formula; symmetry; method; r2SCAN mean spin splitting at EF [meV]
Bi₃PdBa; I4mm; r2SCAN with spin-orbit coupling; 237
TaB₂Se₄; P3m1; r2SCAN with spin-orbit coupling; 211
BiPbHg₂Sr₂; P3m1; r2SCAN with spin-orbit coupling; 225
ZnPtGe; F-43m; r2SCAN with spin-orbit coupling; 218
PdSbTe; P2₁3; r2SCAN with spin-orbit coupling; 35
BaLaPt4Ge4; Pm; r2SCAN with spin-orbit coupling; 48
TaInS₂; R3m; r2SCAN with spin-orbit coupling; 111
Sn₂Pt₂Nb; P3m1; r2SCAN with spin-orbit coupling; 96
HfNb2BiH; Ama2; r2SCAN with spin-orbit coupling; 22
TaSbS2; P-6m2; r2SCAN with spin-orbit coupling; 96
MoHfSe₄; Pm; r2SCAN with spin-orbit coupling; 79